Calculated properties

Within r2SCAN meta-GGA, an interstitial Cr atom in 4H-SiC is found to have a Cr–C nearest-neighbour bond length for charge +3 of 2.04 Å, a Cr–C nearest-neighbour bond length for charge +2 of 2.08 Å, a Cr–Si nearest-neighbour bond length for charge +1 of 2.12 Å and a Cr–Si nearest-neighbour bond length for charge 0 of 2.12 Å.